Calculated properties

Calculations on Au5Ge2 (C2/c) with DFT (r2SCAN) yield a formation energy per atom of 0.08 eV per atom.
With DFT (r2SCAN), we obtain for Cu2NbGe (P4/mmm, tetragonal) a formation energy per atom of -0.13 eV per atom.
With r2SCAN+rVV10, we obtain for Cs3CeTh2Se6 (C2/m, monoclinic) a formation energy per atom of -1.86 eV per atom.
With DFT (r2SCAN), we obtain for Sc3AlN (Pm-3m, cubic) a formation energy per atom of -1.20 eV per atom.